Calculated properties

Task: estimate the DFT (r2SCAN) result for a (110) slab of TiMnIrGe (space group F-43m) (6.3 Å thick layer) (remark: doubtful).
Answer: calculated energy band gap 0.0 eV

Task: estimate the DFT (r2SCAN) result for a film, in (101) orientation, of Ta2Al (thickness ~10 Å, Co replacing the outermost Al atoms).
Answer: E_vac − E_F 4.3 eV